AlPO<sub>4</sub>(1 0 1) surface in Imma, orthorhombic by r²SCAN => surface energy per unit area 0.46 J/m²
Li<sub>14</sub>MgF<sub>16</sub>(3 1 0) surface in I4/mmm, tetragonal by r²SCAN => surface energy per unit area 0.65 J/m²
HfNb<sub>5</sub>C<sub>4</sub>(1 0 0) surface in C2/m, monoclinic by r²SCAN => surface energy per unit area 2.26 J/m²
ZnV<sub>2</sub>OTe<sub>2</sub>(0 0 1) surface in I-4m2, tetragonal by r²SCAN+rVV10 => surface energy per unit area 0.37 J/m²
Na<sub>2</sub>MgPb(0 0 1) surface in P4/nmm, tetragonal by r²SCAN (remark: perhaps lowered by a distortion) => surface energy per unit area 0.39 J/m²
NiPd<sub>2</sub>(0 0 1) surface in I4/mmm, tetragonal by r²SCAN => surface energy per unit area 1.64 J/m²
B2S in I41/amd, (103) surface by r²SCAN => surface energy per unit area 1.60 J/m²
Ca<sub>2</sub>NiCoN<sub>2</sub>(1 0 1) surface in P4<sub>2</sub>/mnm, tetragonal by GGA-PBEsol => surface energy per unit area 1.60 J/m²
Sr<sub>3</sub>As<sub>2</sub>(10-14) surface in R-3c, rhombohedral by r²SCAN => surface energy per unit area 0.65 J/m²
MnSiO<sub>4</sub>(1 0 0) surface in I4<sub>1</sub>md, tetragonal by r²SCAN => surface energy per unit area 1.29 J/m²
TeO<sub>2</sub>(1 1 1) surface in P2<sub>1</sub>/c, monoclinic by r²SCAN+D4 (remark: perhaps lowered by a distortion) => surface energy per unit area 0.48 J/m²
Y<sub>2</sub>Rh<sub>2</sub>IrAuHg<sub>2</sub>(1 0 3) surface in Pmmm, orthorhombic by r²SCAN+rVV10 => surface energy per unit area 1.72 J/m²
Ni2FeSn in Fm-3m, (110) surface by r²SCAN => surface energy per unit area 1.41 J/m²
B20 AuBe(1 1 1) surface by r²SCAN => surface energy per unit area 1.24 J/m²
Ca<sub>3</sub>TbAlTi<sub>3</sub>O<sub>12</sub>(11-23) surface in R3, rhombohedral by r²SCAN => surface energy per unit area 0.98 J/m²
NaSb in P21/c, (10-2) surface by r²SCAN+rVV10 => surface energy per unit area 0.33 J/m²
HfTi<sub>5</sub>Cr<sub>6</sub>Ge<sub>6</sub>(0 1 0) surface in P2<sub>1</sub>/m, monoclinic by r²SCAN => surface energy per unit area 1.92 J/m²
Ti<sub>4</sub>Mn<sub>2</sub>InSn(1 0 1) surface in P-4m2, tetragonal by r²SCAN => surface energy per unit area 1.80 J/m²
BaLa<sub>2</sub>Se<sub>4</sub>(2 1 1) surface in I-42d, tetragonal by r²SCAN => surface energy per unit area 0.61 J/m²
Fe<sub>6</sub>TeO<sub>12</sub>(0001) surface in R-3, rhombohedral by r²SCAN => surface energy per unit area 0.77 J/m²
YMn2GaZr2N6(131) surface in Cm, #8 by r²SCAN (remark: may be polar) => surface energy per unit area 1.48 J/m²
NbV<sub>4</sub>CrAu<sub>2</sub>(1 1 0) surface in P-4m2, tetragonal by r²SCAN => surface energy per unit area 2.40 J/m²
Bi<sub>3</sub>TaO<sub>8</sub>(1 0 0) surface in P-1, triclinic by r²SCAN => surface energy per unit area 0.64 J/m²
Y<sub>2</sub>BeSi<sub>3</sub>(21-31) surface in P6/mmm, hexagonal by r²SCAN => surface energy per unit area 1.28 J/m²
Na<sub>2</sub>CoAlO<sub>4</sub>(1 2 1) surface in P2/c, monoclinic, treated as non-magnetic by r²SCAN => surface energy per unit area 1.00 J/m²
half-Heusler VNiSb(1 1 0) surface by r²SCAN+rVV10 => surface energy per unit area 1.43 J/m²
ScZr2NbFe8 in P-4m2, (001) surface by r²SCAN+rVV10 => surface energy per unit area 2.65 J/m²
Y<sub>2</sub>Be<sub>2</sub>SiO<sub>7</sub>(2 1 1) surface in P-42<sub>1</sub>m, tetragonal by r²SCAN => surface energy per unit area 1.67 J/m²
Mn<sub>3</sub>Ir<sub>4</sub>Ge(20-25) surface in R-3m, rhombohedral by r²SCAN => surface energy per unit area 2.01 J/m²
TaPtCu(0 1 0) surface in Pnma, orthorhombic by r²SCAN => surface energy per unit area 1.93 J/m²
Pd2GaAs in Pmn21, (011) surface by r²SCAN => surface energy per unit area 1.06 J/m²
ScNiSi<sub>2</sub>(1 3 1) surface in Cmcm, orthorhombic, treated as non-magnetic by r²SCAN => surface energy per unit area 1.45 J/m²